{"formula": "Ta3B4", "sg": "Immm", "xc": "TASK", "remark": "not checked against measurements", "Fermi surface area summed over both spins [Å⁻²]": 28.5, "mean Fermi velocity [×10⁵ m/s]": 8.59, "density of states at the Fermi level [states/(eV atom)]": 0.225}
{"formula": "CaNiIn4", "sg": "Cmcm", "xc": "r2SCAN meta-GGA", "remark": "not checked against measurements", "Fermi surface area summed over both spins [Å⁻²]": 19.0, "mean Fermi velocity [×10⁵ m/s]": 8.59, "density of states at the Fermi level [states/(eV atom)]": 0.334}